Calculations on an O atom (bonded to H and C, and to Zn of the surface; donating an H bond to O) of intact adsorbed MeOH on pristine (10-10)-oriented slab of wurtzite-phase ZnO (coverage 0.75 per nm²) with r2SCAN+rVV10 yield an internuclear distance of the oxygen-hydrogen bond of 1.02 Å, an internuclear distance of the oxygen-carbon bond of 1.44 Å, a distance from adsorbate O to the bonded surface Zn atom of 2.03 Å, a H···acceptor distance of the hydrogen bond donated to O of 1.57 Å and a height above the topmost non-hydrogen atom of the adsorbate-free surface of 1.6 Å.
Calculations on a surface O atom (bonded to H and Si, and to Al of the adsorbate; 3.4 Å below the adsorbate-free surface's top heavy atom) beside intact adsorbed AlHMe2 on silylated SiO<sub>2</sub> (α-cristobalite, (101) face) with 2.4 –OSi(CH₃)₃ and 2.4 residual OH per nm² (coverage 0.61 per nm²) with r2SCAN+rVV10 (remark: one of several forms of this termination) yield an internuclear distance of the oxygen-hydrogen bond of 0.97 Å, an internuclear distance of the oxygen-silicon bond of 1.68 Å and an O–Al(ads) bond length of 1.99 Å.
Calculations on an O atom (bonded to H and O, and to Ga of the surface) of intact adsorbed H2O2 on bare In<sub>0.5</sub>Ga<sub>0.5</sub>As (110) substrate (coverage 0.69 per nm²) with r2SCAN+rVV10 (remark: the alloy is an ordered stand-in; at best metastable, as a reacted form is lower) yield an internuclear distance of the oxygen-hydrogen bond of 0.99 Å, a d(O–O) of 1.45 Å, a distance from adsorbate O to the bonded surface Ga atom of 2.15 Å and a height above the topmost non-hydrogen atom of the adsorbate-free surface of 1.0 Å.
With r2SCAN+rVV10, we obtain for an O atom (in C11H19O2Ti; bonded to H and Ti, and to Ti of the surface) of the adsorbed product of the step O-Ti(C5Me5)(OMe)2* + H2O → O-Ti(C5Me5)(OH)(OMe)* + MeOH (earlier: Ti(C5Me5)(OMe)3 binds at O-H and loses OMe as MeOH) on hydroxylated anatase TiO<sub>2</sub> (001) facet with 4.7 singly coordinated OH groups per nm² (coverage 0.78 per nm²) (remark: the real surface's full reconstruction is left out; the product may have lower forms) an internuclear distance of the oxygen-hydrogen bond of 0.96 Å, an internuclear distance of the oxygen-titanium bond of 2.00 Å, a distance from adsorbate O to the bonded surface Ti atom of 2.05 Å and a height above the topmost non-hydrogen atom of the adsorbate-free surface of 0.4 Å.